crystal & case & method & remark & trap energy E$_T$ − E$_V$ for the +1/0 transition, with respect to the a-ZrO$_2$ valence band [eV] \\
\hline
interstitial-type H defect near the boundary of non-crystalline ZrO$_2$ on non-crystalline Al$_2$O$_3$ & host a-Al$_2$O$_3$, depth from interface 2: 0.3 Å, bonded neighbors: 1 O at q = +1, 2 Zr at q = -1 & r2SCAN meta-GGA & one site in one model; one charge is only metastable; the H stays a proton, with its electrons on the stack's own atoms; its depth differs with its charge; the same calculation in HSE06 missed its lab check & 4.51 \\